First-principles data

Crystal & Space group & Functional & Result \\
\hline
In$_{2}$Sn$_{3}$F$_{8}$ & C2/c & r2SCAN+rVV10 shifted to the HSE06 gap & long-wavelength refractive index 1.86; high-frequency dielectric constant 3.45; RI at 589 nm 1.95; long-wavelength refractive-index anisotropy 0.140; double refraction for 589 nm light 0.196; Abbe's number 12 \\
CaY$_{3}$Pt$_{8}$ & P3m1 & r2SCAN meta-GGA & L* 78; CIELAB a* (+ red, − green) 0.00; color parameter b* -1; colour coordinate C* (CIELAB) 1 \\